First-principles data

Crystal; Space group; Theory; Result
Ba4Cd3Na; Pmmm, orthorhombic; r2SCAN; "ρ_calc 4.69 g cm⁻³; formation energy with respect to competing phases 23 meV/atom; cohesive energy 1.81 eV/atom; DOS(EF) 0.89 per eV per atom"
CaRhSr2; Cmcm, orthorhombic; r2SCAN+rVV10; "ρ_calc 3.84 g cm⁻³; formation energy with respect to competing phases 36 meV/atom; cohesive energy 3.16 eV/atom; DOS(EF) 0.62 per eV per atom"
Ga5Ir6Mn; Immm, orthorhombic; r2SCAN; "modulus of rigidity (G) 94 GPa; modulus of elasticity 250 GPa"
Ca2GePt2; C2/c, monoclinic; r2SCAN; atomic volume 21.0 A^3/atom